| Compound | Space group | Theory | Remark | Energy of mixing ΔE_mix (reference states: SrHfO3 and SrZrO3, both in space group I4/mcm) [meV per atom] |
|---|---|---|---|---|
| tetragonal Sr4HfZr3O12 | P4/m, #83 | DFT-PBE | - | 0.100 |
| tetragonal Sr2HfZrO6 | I4/m, #87 | DFT (LDA) | doubtful: it includes the strain energy of another functional's geometry | -0.022 |